Compound	Symmetry	Case	Method	Remark	Result
IrPt$_3$	Pm-3m	in the IrRh$_3$ lattice	GGA-PBEsol	-	electron-phonon coupling constant λ 0.363; electrons' mean free path at 300 K 7.994 nm
Mg$_2$Sc$_2$MoWO$_8$	C2/m	-	LC-ωPBE	not the ground state; without LO-TO splitting	top optical phonon 660 cm-1
ZrAgAu$_4$	F-43m	-	HSE	-	computed band gap 0.00 eV
BaCu2SiSe2Te2	C2	-	HSE	-	lowest optical phonon at the zone centre (negative if imaginary) 38.21 cm⁻¹
HgIn$_4$Sb$_4$S	R3m	under uniaxial strain of +1% in the [1-100] direction	GGA-PBEsol	without LO-TO splitting	top optical phonon 291 cm-1
NaTlBa$_2$Br$_6$	R3	-	r²SCAN	-	density 4.072 g/cm³; mean distance to the nearest neighbour 3.082 Å; lattice constant a 8.085 Å; lattice constant c 21.21 Å; mean distance from the Na site to its 6 nearest neighbours 3.028 Å
Y2Rh2Cu	Immm	-	GGA-PBEsol	-	lowest optical phonon at the zone centre (negative if imaginary) 100.5 cm⁻¹
MgTi$_2$Ir	Fm-3m	-	GGA-PBEsol	-	computed band gap 0.00 eV
V$_3$Mo$_5$	Im-3m	-	mBEEF	-	computed band gap 0.00 eV
Ca2Pd2Zn	Immm	-	r²SCAN+rVV10	doubtful: it includes the strain energy of another functional's geometry	energy of formation -0.68 eV/atom
Ti$_3$PtN	Pmmm	-	MACE-MPA-0 (machine-learned potential)	without LO-TO splitting	top optical phonon 520 cm-1
SrAlF$_6$	Fm-3m	-	GGA-PBEsol	-	energy of formation -3.17 eV/atom